DFT results

- the reaction O3* → O2* + O* on Ru(0001) precovered with 1.3 PhEt per nm², 1.59 nm² cell, PhEt: ethylbenzene: r2SCAN+rVV10//rev-vdW-DF2 (remark: the same calculation in rev-vdW-DF2 missed its lab check on clean surfaces' barriers; an adsorbed state may be short-lived; no saddle, as the path falls straight to the products; a reactant or product has no intact minimum) peak energy of the proposed pathway relative to the adsorbed products at infinite separation 3.26 eV